Calculated properties

formula & space group & system & functional & remark & result \\
\hline
a Si dangling bond (backed by three Si) near the interface of HfSiO4 on Si(001) & - & 0.6 Å into the Si from interface 1, the upper (001) face of Si against HfSiO4, total charge 0, reaction: Si• + H2S → Si-SH + H & r²SCAN & one path at one site in one model; the released atom ends up bonded, not free; an end point may not be fully relaxed; not checked against measurements & final-state energy, E$_{FS}$, with the bare neutral dangling bond and H$_{2}$S in the gas phase as the energy zero 0.60 eV \\
the gas-phase protolysis SnCl4 + (CH3)2NNH2 → Sn(CH3N(CH3)NH)Cl3 + HCl & - & - & PW6B95-D3(BJ)//ωB97X-D3(BJ) & the same calculation in ωB97M-V missed its lab check on activation energies; the saddle lies below the separated products & ΔH‡ (298 K, singlet path, vs. separated reactants) 53.2 kJ mol⁻¹ \\
β-Si$_{3}$N$_{4}$(0001) (F: 6.0 nm⁻², NH: 6.0 nm⁻²) & - & etch step (*N)2(*NH)SiF + H2O(g) → (*N)(*NH)SiF(OH) + *NH (H2O breaking the Si-N back bond (to *N)), A$_{cell}$ = 1.50 nm² & HSE06-D3(BJ)//r2SCAN+rVV10 with a ωB97M-V cluster correction & r2SCAN+rVV10 missed its lab check on barriers & activation barrier relative to the adsorbed reactants 1.86 eV; relative TS energy (separated reactants = 0) 1.48 eV; reverse barrier 0.75 eV \\
the reaction Sc(CH3NCH2)* → Sc* + CH3NCH2* on Sc/Si-terminated ScSi(010) (axes c < a < b) & - & - & r2SCAN+rVV10//rev-vdW-DF2 & this method puts whole depositions too far uphill & reaction energy E$_{rxn}$, non-interacting separate adsorbates 1.81 eV \\
HfF$_{4}$(100) surface & - & ligand transfer F* + WCl6 → Cl* + WFCl5, which hands Cl to a top Hf atom (originally bonded to 6 F), 1.52 nm² slab cell & ωB97M-V//r2SCAN+rVV10 & not checked against measurements & adsorption energy E$_{ads}$ prior to reaction, with negative values for exothermic adsorption -0.98 eV; ΔE$_{rxn}$ (separated reactants → separated products) -0.06 eV; reaction energy before product desorption, relative to the separated reactants -1.00 eV; E$_{des}$ of the gaseous product 0.94 eV \\
HfZrO$_{4}$ (hafnium zirconium oxide) & Pc, no. 7 & aluminum atom occupying a zirconium lattice site complexed with a tungsten atom occupying a hafnium lattice site, polar orthorhombic phase, Hf and Zr in alternate (001) planes, charge -3, spin 1, about C1 symmetry, nucleus: Zr with 7 O at 2.04 to 2.29 Å, 3.44 Å from the atom with the most spin & HSE06 & not checked against measurements & e²qQ/h (⁹¹Zr) 18.4 MHz; quadrupole asymmetry parameter 0.28 \\
product complex of the gas-phase ligand exchange Cu(dmap)2 + SiH2I2 → Cu(dmap)I + SiH2IOCH(CH2N(CH3)2)(CH3) & - & doublet; dmap: 1-dimethylamino-2-propoxide & PBE0-D3(BJ)//ωB97X-D3(BJ) & not checked against measurements & enthalpy relative to the separated reactants at 298 K -153.6 kJ mol⁻¹ \\
clean α-Al$_{2}$O$_{3}$(0001) surface & - & N atom (in C2H6N; bonded to 2 C, and to Al of the surface) of reacted Ta(NMe2)5 (split into C8H24N4Ta (on Al and O) and C2H6N (on Al)), adsorbed at an areal density of 0.73/nm² & r2SCAN ΔSCF on r2SCAN+rVV10 geometries & not checked against measurements; other products may be lower & nitrogen 1s core-level binding-energy shift relative to N bonded to 2 C and Ta in gaseous Ta[N(CH3)2]5, mean of 5 atoms of this kind -0.88 eV; N 1s ΔE$_{i}$, initial-state part, relative to N bonded to 2 C and Ta in gaseous Ta(NMe2)5, averaged over 5 such atoms -0.71 eV; ΔE$_{FS}$, final-state part of the N 1s CLS referenced to N bound to 2 C and Ta in gaseous Ta(N(CH3)2)5, mean of 5 such atoms -0.17 eV \\
O vacancy near the interface of SiO2 on Si3N4 (model 2) & - & a-SiO$_{2}$ side, 4.2 Å from interface 1, site with 2 Si nearest neighbors & HSE06 & one site in one model; a metastable level; this method missed its lab check; includes rebonding & ΔQ = (Σ m$_{i}$ ΔR_i²)^½ between charge states +2 and +1 8.3 amu^½ Å \\
initially bare Ag(100), after adsorbing 9.0 O per nm² & - & 1.33 nm² cell & RPBE//r2SCAN+rVV10 & a rebuilt layer, which a real surface needn't reach; r2SCAN+rVV10 missed its lab check on level shifts & work function 5.12 eV; work function change relative to the unmodified surface 1.07 eV \\
amorphous ZnSnO$_{3}$ network & - & reaction Zn-O + HF → Zn-F + H-O of one molecule with one Zn-O bond, lowest of all such bonds tested & rev-vdW-DF2 on r2SCAN+rVV10 geometries & the same calculation in r2SCAN+rVV10 missed its lab check on reaction energies; a learned potential made the glass; the search is unsure in glasses with a metal; the attacked bond doesn't fully break; includes a lasting rearrangement of the glass & ΔE$_{r}$ with respect to the isolated gas molecule and the empty glass host (exothermic if < 0) -1.21 eV \\
the gas-phase protolysis RuF5 + H2O2 → Ru(OOH)F4 + HF & - & - & ωB97M-V//ωB97X-D3(BJ) & this method missed its lab check on transition metals' reaction enthalpies & H(products) − H(reactants) at 298 K -57.1 kJ mol⁻¹; Gibbs free energy change for the reaction at 100 °C and 1 bar -54.1 kJ mol⁻¹; Gibbs free energy change for the reaction at 200 °C and 1 bar -53.4 kJ mol⁻¹; Gibbs free energy change for the reaction at 300 °C and 1 bar -52.8 kJ mol⁻¹; Gibbs free energy change for the reaction at 400 °C and 1 bar -52.4 kJ mol⁻¹ \\
amorphous form of Ga$_{2}$O$_{3}$ & - & Ga atom (bonded to 4 O; 3.66 Å from the defect) at interstitial H (charge -1; as H on metal; nearest metals Ga at 1.6 Å, Ga at 2.0 Å, Ga at 3.1 Å, Ga at 3.6 Å and Ga at 3.6 Å) & HSE06 on r2SCAN geometries & such values missed their lab check; a learned potential made the glass; usually not the lowest form at this charge & gallium-71 quadrupolar coupling C_Q 16.7 MHz \\
amorphous In-Ga-Zn-O (In:Ga:Zn = 2:3:1) & - & O atom (neighbours Ga at 1.88 Å (which has 5 O), Ga at 1.89 Å (5 O), In at 2.21 Å (6 O)), pristine, quenched model 6, 1 eV broadening, energies calibrated against the measured ZnO peak & r2SCAN with a full core hole & such values missed their lab check; a learned potential made the glass & O K-edge absorption onset at a cross section of 0.25 Mb 532.22 eV; O K-edge XAS centroid (528–548 eV) 538.67 eV; location of the 1st of 2 maxima in the O K-edge absorption cross-section 534.0 eV; energy position of oxygen K-edge XANES peak 2 of 2 540.5 eV \\
MgO (magnesium oxide) & Fm-3m, no. 225 & aluminum atom occupying a magnesium lattice site complexed with a magnesium vacancy, charge +1, spin 1, about C2v symmetry, nucleus: O with 5 Mg at 2.14 to 2.23 Å, with the most spin, mean of 2 alike & HSE06 & - & ¹⁷O principal hyperfine coupling constant (smallest in magnitude) 35.8 MHz; ¹⁷O HFC principal value A$_{ii}$ (second largest in magnitude) 35.9 MHz; principal component of A(¹⁷O) with the largest absolute value -142 MHz; core correction A$_{1c}$ to the ¹⁷O Fermi-contact hyperfine coupling 49.6 MHz \\
α-AlF$_{3}$(01-12) at the pentacoordinated surface site & - & ligand transfer F* + AlCl(CH3)2 → Cl* + AlF(CH3)2, which hands Cl to a top Al atom (originally bonded to 5 F; already with 2 Cl in place of as many F), 1.92 nm² slab cell & RPBE//r2SCAN+rVV10 & not checked against measurements; other bonds change too & reaction energy before product desorption, relative to the separated reactants 1.05 eV \\
InAl$_{7}$N$_{8}$ (indium aluminum nitride) & Cm, no. 8 & palladium atom occupying an aluminum lattice site, atomically ordered alloy, substitution at the 2a Wyckoff site, 4 neighbouring N atoms, average site–N distance 1.91 Å & G0W0@r2SCAN + r2SCAN relaxation energies & less sure for a partly filled d or f shell; an unsure finite-size correction; the host's gap may be too narrow; not converged with the cell's size; not checked against measurements & E(2−/3−) - E$_{VBM}$ 4.45 eV \\
MgZnSe2 & P-4m2 & B on Zn's site, an ordered alloy & r2SCAN+rVV10 with HSE06 band edges & a charge may not be stable; a further charge may be stable; this method missed its lab check & highest stable charge state 1 e; minimum stable charge state -1 e \\
elementary step Si$_{2}$H$_{6}$* → 2 SiH$_{3}$* over Ru(0001) in the presence of 2.5 coadsorbed acac ligands per nm² & - & 1.59 nm² cell, acac: acetylacetonate & rev-vdW-DF2 & this method missed its lab check on clean surfaces' barriers; an adsorbate has partly split; an adsorbed state may be short-lived; it may split as it lands & activation energy from the adsorbed reactant 0.60 eV \\
an O vacancy near the interface of Hf0.5Zr0.5O2/SiO2 on Si(001) & - & 0.2 Å into the Si from interface 4, the lower (001) face of Si against SiO2, at a site bonded to 2 Si & HSE06 & one site in one model; one charge is only metastable; this method missed its lab check; includes rebonding & ΔQ = (Σ m$_{i}$ ΔR_i²)^½ between charge states 0 and -2 12.5 amu^½ Å \\
monoclinic HfO$_{2}$ with a fluorinated (001) face carrying bridging fluorine at an areal density of 7.6 nm⁻² & - & F atom (bonded to 2 Hf of the surface) of reacted NF3 (split into NO (with O from the slab, with no bond to the surface) and 3 × F (on Hf)), adsorbed at an areal density of 0.95/nm² & HSE06 ΔSCF on r2SCAN+rVV10 geometries & its lab check passed, but had no case like this; one of several forms of this termination; the surface is metastable, as it has a lower form; other products may be lower & F 1s binding energy (referenced to the vacuum level of the adsorbate-free surface, calibrated to one measured line) 692.02 eV \\
the aqueous cleavage of the Si-Si bond of SiH(OH)2-SiH3 (a cluster model of silicon) by HF with H3O⁺ & - & 3 further explicit waters, etchant at 1 mol/L, its parts already together, associative path & ωB97M-V/SMD//B3LYP-D4 & this method missed its lab check & electronic energy of the pre-reaction complex with respect to the separated reactants -43.0 kJ mol⁻¹; ΔE$_{elec}$ of TS1 (Si–F formation, 2 H transfers) vs. separated reactants -3.3 kJ mol⁻¹; ΔE$_{elec}$ of the first intermediate (adduct) vs. separated reactants -18.5 kJ mol⁻¹; electronic energy change from the separated reactants to the second transition state, in which the Si–Si bond is cleaved 24.5 kJ mol⁻¹; electronic energy ΔE of intermediate 2 (after bond scission, with a new group bound to the centre) referenced to the free reactants 10.2 kJ mol⁻¹; electronic energy change from the separate reactants to transition state 3 (3 hydrogen transfers) 24.9 kJ mol⁻¹ \\
α-cristobalite SiO$_{2}$(101) slab bearing 4.9 single silanols (≡Si-OH) per square nanometer of surface & - & band of the N-H stretch of NH bonded to Mo and N (mixed with the symmetric N-H stretch of weakly hydrogen-bonded NH2 bonded to N; one mode per cell) at the reacting site after the step O-MoCl4* + N2H4 → O-MoCl3(NHNH2)* + HCl (earlier: MoCl5 binds at O-H and loses Cl as HCl), 1.6 nm² per periodic cell & rev-vdW-DF2 & such values missed their lab check in r2SCAN+rVV10; the product may have lower forms & harmonic normal-mode frequency 3311 cm-1 \\
amorphous indium-gallium oxide (1:2 In:Ga) & - & Ga atom (neighbours O at 1.87, 1.92, 1.98 and 2.13 Å; H at 1.63 Å; nearest metal Ga at 3.11 Å; 1.63 Å from the defect) at interstitial H (charge -1; as H on metal; nearest metals Ga at 1.6 Å, Ga at 2.0 Å, Ga at 2.9 Å, Ga at 3.0 Å and In at 3.1 Å) & LAK on r2SCAN geometries & such values missed their lab check; a learned potential made the glass; usually not the lowest form at this charge; the sign means little, as η is near 1 & gallium-71 quadrupolar coupling C_Q -14.5 MHz; η (EFG) 0.90 \\
reaction Zr(C$_{2}$H$_{4}$)Br$_{3}$* → ZrBr$_{3}$* + C$_{2}$H$_{4}$* on Al-terminated D0₂₃-ZrAl$_{3}$(110) & - & - & optB88-vdW//rev-vdW-DF2 & this method puts whole depositions too far uphill & reaction energy E$_{rxn}$, non-interacting separate adsorbates 0.47 eV \\
BiSbTe3 & P2/m & Al on Sb's site, an ordered alloy & r2SCAN+rVV10 & - & Bader charge on Al for defect charge state q = 0 1.85 e \\
tetragonal rutile SnO$_{2}$ & - & iridium atom occupying a tin lattice site, charge +1, spin 1, about D2h symmetry, nucleus: Ir with 6 O at 1.94 to 1.97 Å, part of the defect and with the most spin & PBEsol on HSE06 geometries & transition-metal guests' couplings missed their lab check; the orbital term is left out, and may be large; the isotropic part lacks core polarization & anisotropic ¹⁹³Ir hyperfine constant b (A∥ = a + 2b) 9.65 MHz \\
underdense amorphous InGaZnO$_{4}$ of density 4.75 g/cm³ & - & O atom (neighbours In at 2.08 Å (which has 4 O), In at 2.10 Å (4 O), In at 2.17 Å (5 O); 2.58 Å from the defect) at an O vacancy holding one H (charge +1; as H on metal; the missing O was bonded to 2 In and 1 Ga; nearest metals Ga at 1.7 Å, In at 2.2 Å, In at 2.3 Å, Ga at 3.0 Å and Zn at 3.1 Å) & r2SCAN ΔSCF & not checked against measurements; a learned potential made the glass; without the cell's charged background, about 0.2 eV higher per unit of positive charge & ΔBE(O 1s) relative to the O mean in the defect-free film -0.11 eV \\
SiH3SiH2 adsorbed on Si-terminated IrSi(011) (axes b < a < c) precovered with 5.1 F per nm² & - & 1.57 nm² cell & rev-vdW-DF2 & a bond is so stretched that an adsorbate may be little more than its pieces & net charge of the adsorbed species by Bader analysis 0.98 e; adsorbate-induced work function change -0.46 eV; wavenumber of the stiffest harmonic adsorbate mode 2189 cm-1 \\
the reaction CH3C(CH2)CH3* → CH3C(CH2)CH2* + H* on Al/Cu-terminated θ-CuAl2(101) & - & - & RPBE//rev-vdW-DF2 & the reactant is unbound in this method, so this means little & activation energy from the adsorbed reactant 0.78 eV \\
amorphous indium-gallium oxide (1:5 In:Ga) & - & O atom (bonded to 1 In and 2 Ga; 3.91 Å from the defect) at an O vacancy (charge +2; the missing O was bonded to 3 Ga; nearest metals Ga at 2.1 Å, Ga at 2.3 Å, Ga at 2.7 Å, Ga at 2.7 Å and Ga at 3.8 Å) & r²SCAN & such values missed their lab check; a learned potential made the glass & electric quadrupole coupling constant C_Q of the O-17 nucleus 5.38 MHz; η (EFG) 0.52 \\
monoclinic (P21/c) ZrO2 with Ho on 12.5% of the cation sites and compensating vacancies on 3.12% of the O sites & - & stress-free, one quasi-random Zr28Ho4O62 cell & r²SCAN & - & mean static relative permittivity at constant strain 19.8; smallest principal component of the clamped static dielectric tensor 17.1; intermediate principal component of the static permittivity tensor (clamped) 20.3; highest principal static k value at fixed strain 22.0 \\